Computed values

r²SCAN+D3(BJ) run on Sc2AsPO6 in R3m finished: static relative permittivity = 9
r2SCAN meta-GGA run on rhombohedral BaCrF₆ in R-3m, no. 166, -0.5% biaxial strain parallel to (0001) (remark: without LO-TO splitting) finished: highest phonon wavenumber at q = 0 (without LO–TO splitting) = 621 1/cm